DFT results

La2Ru2Al [Immm]; r2SCAN+rVV10; density of states within about 0.4 eV of the Fermi level 0.636 states/eV per atom
CaNi3Cu2 [P6/mmm], iron incorporated on the nickel sublattice (Fe(Ni)), 1 in 18; r2SCAN+rVV10; density of states within about 0.4 eV of the Fermi level 0.784 states/eV per atom; spin polarisation near the Fermi level -33.62 %; net spin moment of the cell 6.86 μB; largest spin moment on one atom 3.068 μB
Ge2Si5C5Sn2 [R3m], neutral germanium vacancy (V(Ge)) (site 1 of 2), 42-atom cell; PBEsol; density of states within about 0.4 eV of the Fermi level 0.145 states/eV per atom
AuAg2Sn [P4/mmm]; mBEEF; density of states within about 0.4 eV of the Fermi level 0.294 states/eV per atom
Hf2Ge [I4/mcm], gallium incorporated on the germanium sublattice (Ga(Ge)), 1 in 8; r2SCAN+SOC; density of states within about 0.4 eV of the Fermi level 0.450 states/eV per atom
TaW8Mo3 [C2/m]; GAM; density of states within about 0.4 eV of the Fermi level 0.425 states/eV per atom
FeBiO4 [Cmmm]; r2SCAN; density of states within about 0.4 eV of the Fermi level 0.123 states/eV per atom; spin polarisation near the Fermi level 64.74 %; largest spin moment on one atom 4.053 μB
beta-Ti3Au, manganese incorporated on the titanium sublattice (Mn(Ti)), 1 in 24; r2SCAN+rVV10 (remark: doubtful: the cells may be in different spin or electronic states, so their differences needn't come from the stated change); density of states within about 0.4 eV of the Fermi level 0.820 states/eV per atom